First-principles data

formula & space group & system & method & bond angle O-S-Si [degrees] \\
\hline
alpha-quartz SiO2 & P3221 & pair made of a gallium dopant on a silicon site and a sulfur dopant on an oxygen site, charge +2, C1 symmetry, atom: the defect's S, with 1 O and 1 Si as neighbours & r2SCAN & 120 \\